Calculated properties

At the r²SCAN+rVV10 level, MgI2·H2O (Pnma) shows a number of 2p electrons per oxygen atom in filled states of 5.1, a barycentre of the filled part of the O 2p band referenced to the valence band edge Ev of -5.53 eV, a number of 1s electrons per hydrogen atom in filled states of 0.4, a barycentre of the filled part of the H 1s band referenced to the valence band edge Ev of -8.28 eV, a number of 5p electrons per iodine atom in filled states of 5.7 and a barycentre of the filled part of the I 5p band referenced to the valence band edge Ev of -1.23 eV.
At the r²SCAN level, La1 Ni1 Rh1 Sb2 (P4/nmm) shows a volume per atom of 21 Å³/atom.
According to r²SCAN, Li3VO4·6H2O (R3) has a hole effective mass in the ab plane of 29 m₀ and a m*h,∥c of 28 m₀.
At the r²SCAN+rVV10 level, Rb2Li2ZrSe4 (C2/m) shows a magnitude of the Li quadrupole coupling constant of 0.032 MHz, a highest pure quadrupole resonance frequency of lithium of 0.016 MHz, an electric field gradient Vzz at Zr of -4.38 ×10²¹ V/m², an electric field gradient asymmetry η at the zirconium nucleus of 0.37, a magnitude of the Zr quadrupole coupling constant of 18.7 MHz and a highest pure quadrupole resonance frequency of zirconium of 5.46 MHz.
At the r²SCAN level, Mn3Co4Ge6 (Cmm2) shows a number of 3d electrons per manganese atom in filled states of 5.8, a mean energy of the filled manganese 3d states measured from the Fermi level of -2.79 eV, a number of 3d electrons per cobalt atom in filled states of 8.0, a mean energy of the filled cobalt 3d states measured from the Fermi level of -2.05 eV, a number of 4s electrons per germanium atom in filled states of 1.5 and a mean energy of the filled germanium 4s states measured from the Fermi level of -9.27 eV.
According to r²SCAN, NiRuS4 (P21/c) has an elastic modulus c46 of -2.4 GPa.
According to r²SCAN, Fe6 Sn6 Ti1 (P6/mmm) has an electronic density of states at the Fermi level N(EF) of 0.20 per eV per atom.
According to r²SCAN, antiperovskite Ca3GeN has an interband imaginary permittivity ε″ at 3 eV of 4.9 and an interband imaginary permittivity ε″ at 5 eV of 5.9.
At the r²SCAN+U level, Ca1 Cl6 Cs1 U1 (P-31c) shows an absolute local spin moment on U including SOC of 2.61 μB and a total spin magnetization with SOC of 2.90 μB per formula unit.
At the r²SCAN level, N1 Se5 Ti4 (C2/m) shows a R at λ = 450 nm of 30 %, a R at λ = 550 nm of 42 %, a R at λ = 633 nm of 48 % and a R at λ = 650 nm of 48 %.
At the r²SCAN shifted to the HSE06 gap level, La1 Li1 O1 S1 (P4/nmm) shows a static refractive index n(0) of 2.16, an ε∞ of 4.67, a n(589 nm) of 2.23, an optical anisotropy Δn in the long-wavelength limit of 0.048, a birefringence value (Δn) at λ = 589 nm of 0.052 and an Abbe number (νd) of 23.
At the r²SCAN level, A-type Lu2O3 (P-3m1) shows a heat of formation of -3.8 eV/atom. Experimentally, Lu2O3 (Ia-3) has a formation enthalpy of -1879 kJ/mol.
According to r²SCAN, WCrRhIr (Pmmm) has a W 5d partial density of states at the Fermi level per eV per W atom of 0.48, a Cr 3d partial density of states at the Fermi level per eV per Cr atom of 0.60, a Rh 4d partial density of states at the Fermi level per eV per Rh atom of 0.31 and an Ir 5d partial density of states at the Fermi level per eV per Ir atom of 0.28.
At the r²SCAN level, Ca2 La1 (Cm) shows a mean net atomic charge of Ca from Bader analysis of 0.78 e and a mean net atomic charge of La from Bader analysis of -1.20 e.
At the HSE06 level, C2H6N2O (P212121) shows a calculated direct band gap of 6.63 eV and a calculated Eg (with SOC) of 6.63 eV.
At the r²SCAN shifted to the HSE06 gap level, MoSi2-type OsAl2 shows a calculated absorption onset relative to the band gap of 1.12 eV, a lowest photon energy with direct absorption coefficient α_dir ≥ 10 μm⁻¹ of 2.59 eV, an α at 589 nm (direct transitions only) of 0.93 per μm and an ideal solar cell efficiency for a 0.5 μm thick absorber with direct absorption only of 7.4 %.